DFT results

We ran r²SCAN on AsCs2LiO4 (Cmc21, No. 36) and found that its energy separation between the two highest valence bands is 0.00 eV.

We ran HSE06 on Ba2Fe3O8Y (P4/mmm, No. 123) and found that its theoretical energy band gap is 2.5 eV.

When K2SrCu2Cl6 (C2/m) is calculated with HSE06, the theoretical minimum direct energy gap is 4.14 eV and the theoretical fundamental gap including spin–orbit effects is 4.05 eV.

We ran r²SCAN on 193Ir Mössbauer spectroscopy of Ir6RhTi5 (Immm, No. 71) and found that its mean isomer shift δ with respect to metallic iridium is 1.05 mm/s.

When CrCuF6 (P-1, No. 2) is calculated with r2SCAN+U, the saturation magnetic polarisation J_s is 0.12 T.

We ran r²SCAN on BaO6UZr (P-31c, No. 163) and found that its number of 5p electrons per barium atom in filled states is 5.9, its mean energy of the filled barium 5p states measured from the valence band edge is -10.16 eV, its number of 6d electrons per uranium atom in filled states is 1.7, its mean energy of the filled uranium 6d states measured from the valence band edge is -3.00 eV, its number of 5f electrons per uranium atom in filled states is 2.4 and its mean energy of the filled uranium 5f states measured from the valence band edge is -1.59 eV.

We ran r²SCAN on La2CoGa2 (C2/m) and found that its ⟨V_Bader⟩(La) is 24.9 Å3, its ⟨V_Bader⟩(Co) is 17.6 Å3 and its ⟨V_Bader⟩(Ga) is 23.5 Å3.

When FO7Sb3 (Cmmm, No. 65) is calculated with r²SCAN, the ΔH_f is -1.5 eV atom⁻¹.

When CaBi2ScO6 (R3) is calculated with r²SCAN, the main component V_zz of the EFG tensor at Ca is 1.83 ×10²¹ V/m², the η_Q(Ca) is 0.00, the Ca quadrupolar coupling constant C_Q (absolute value) is 1.81 MHz, the max. NQR freq. (Ca) is 0.387 MHz, the main component V_zz of the EFG tensor at Sc is 2.04 ×10²¹ V/m² and the η_Q(Sc) is 0.00.

When CBTSe (Ama2, No. 40) is calculated with r2SCAN + SOC, the hole-band spin splitting is 0.00 meV, the coefficient α of the SOC-induced valence-band spin splitting is 0.08 eV Å and the conduction-electron spin splitting is 0.00 meV.

We ran r²SCAN on GaIr2Ni5 (Fmmm, No. 69) and found that its atomic volume is 12 Å3/atom.

When C10H26Cl2MgN6O8 (P-1, No. 2) is calculated with r2SCAN+rVV10 shifted to the HSE06 gap, the index of refraction at 589 nm along a principal axis tilted 32° from b is 1.52, the principal index of refraction at λ = 589 nm with vibration direction 35° from c is 1.71 and the n(589 nm) at 18° from the a axis is 1.84.

We ran HSE06 on Cl4CrLi2 (C2/c, No. 15) and found that its theoretical minimum direct energy gap is 3.43 eV.

We ran r2SCAN+rVV10 on GeTe5Zr4 (C2/m, No. 12) and found that its number of 5s electrons per tellurium atom in filled states is 1.8, its barycentre of the filled part of the Te 5s band referenced to the Fermi energy is -11.38 eV, its number of 5p electrons per tellurium atom in filled states is 4.4 and its barycentre of the filled part of the Te 5p band referenced to the Fermi energy is -2.99 eV.

We ran r²SCAN on CuLa2S4 (P21/m, No. 11) and found that its elastic shear modulus is 38.1 GPa, its Young's modulus is 97.0 GPa, its negative ratio of transverse to axial strain is 0.27, its density is 5.05 g cm⁻³, its B is 70.5 GPa and its universal elastic anisotropy (A_U) is 0.17.

When Au3Ga4La2Sc (P-4m2, No. 115) is calculated with r²SCAN, the reflectance at 450 nm is 53 %, the reflectance at 550 nm is 53 %, the reflectance at 633 nm is 55 % and the reflectance at 650 nm is 55 %.

When BrHg2Se2 (P-1, No. 2) is calculated with r2SCAN+rVV10, the ⟨V_Bader⟩(Hg) is 25.2 Å3, the ⟨V_Bader⟩(Se) is 27.6 Å3 and the ⟨V_Bader⟩(Br) is 34.0 Å3.

We ran r2SCAN+U on Co12O35Sr18 (P1, No. 1) and found that its atomic volume is 14 Å3/atom.

When GeMgRu (I4mm, No. 107) is calculated with r²SCAN, the imaginary dielectric function ε_2 (interband only) at 0.5 eV is 0.00, the imaginary dielectric function ε_2 (interband only) at 0.75 eV is 0.16, the imaginary dielectric function ε_2 (interband only) at 1 eV is 3.1, the imaginary dielectric function ε_2 (interband only) at 1.25 eV is 11, the imaginary dielectric function ε_2 (interband only) at 1.5 eV is 23 and the imaginary dielectric function ε_2 (interband only) at 2 eV is 18.

We ran r2SCAN+rVV10 on C4H6CdO6 (P-1, No. 2) and found that its elastic shear modulus is 14.0 GPa, its Young's modulus is 36.7 GPa, its negative ratio of transverse to axial strain is 0.31, its density is 2.66 g cm⁻³, its B is 19.4 GPa and its universal elastic anisotropy (A_U) is 8.4.

We ran r2SCAN+U on V6F13 (P-1) and found that its electron effective mass m* is 31.00 m0.

When Br6Hg3Rb2U (C2/m, No. 12) is calculated with r2SCAN+rVV10, the ΔH_f is -1.2 eV atom⁻¹.

We ran r²SCAN on Co2TaTi (Fm-3m, No. 225) and found that its atomic volume is 14 Å3/atom.

When zinc germanium nitride (P21/c, No. 14) is calculated with r2SCAN + SOC, the hole-band spin splitting is 0.00 meV, the coefficient α of the SOC-induced valence-band spin splitting is 0.00 eV Å, the conduction-electron spin splitting is 0.00 meV and the CB spin-splitting coefficient α is 0.00 eV Å.